Formula	Space group	Theory	Result
MgO10V4	P-1, triclinic	r2SCAN+U	shear modulus 27 GPa; Young's modulus 72 GPa
TlSr4O5	I4/m	r2SCAN+rVV10, for the best-conducting or the mean polarisation	photon energy at which transitions between bands give an ε2 of 1 for the best-conducting or the mean polarisation 1.79 eV; energy of the lowest plasmon for the best-conducting or the mean polarisation 1.26 eV
Ba2Fe2LiN3	C2/c, monoclinic	r2SCAN meta-GGA	shear modulus 31.4 GPa; Young's modulus 82 GPa
double perovskite CaO6ReSr2	-	Meep, on r2SCAN	wire-grid extinction ratio at 365 nm 6.3 dB; wire-grid transmittance at 365 nm 85 %